Simulation summary

the RPA on formation and cohesion (on r²SCAN's orbitals) gives Ti5CN4 [R-3m] (remark: from hcp Ti) a RPA-calculated E_form of -1.61 eV atom⁻¹.
the RPA on formation and cohesion (on r²SCAN's orbitals) predicts that cubic Th₄GeAs₃ [Pm3̄m] has a RPA-calculated E_form of -1.25 eV atom⁻¹.
the RPA on formation and cohesion (on r²SCAN's orbitals) predicts that BaPd4Ag8 [I4/mmm] has a RPA-calculated E_form of -0.16 eV atom⁻¹ and a RPA atomization energy per atom of 3.09 eV atom⁻¹.
the RPA on formation and cohesion (on r²SCAN's orbitals) gives orthorhombic ScGe [Cmcm] a RPA-calculated E_form of -0.83 eV atom⁻¹ and a RPA atomization energy per atom of 4.73 eV atom⁻¹.